Formula; Symmetry; Case; Method; Remark; Result
Ru3Ta; I4/mmm; -; r2SCAN meta-GGA; -; "D(E) averaged from about 0.2 eV below to about 0.2 eV above EF 0.986 states/eV per atom; Fermi-surface average of vF 4.562 10⁵ m/s; polycrystalline shear modulus in the Voigt-Reuss-Hill approximation 138.3 GPa; VRH Young's modulus 359.1 GPa; c11 407.3 GPa; c12 261.7 GPa"
AuPd2Pt; P4/mmm; +3% isotropic strain within the (001) plane; HSE06 hybrid DFT; doubtful; strain-induced change in total energy 8.758 meV per atom
CrGeO3; Pmma; ↑↓↑↓ spin stacking of (100) planes; MN12-SX; -; computed Eg 0.8 eV
Mo2Ru2Si3Ge; P4mm; -; PET-OMat-S (machine-learned potential); -; enthalpy of formation -0.3 eV per atom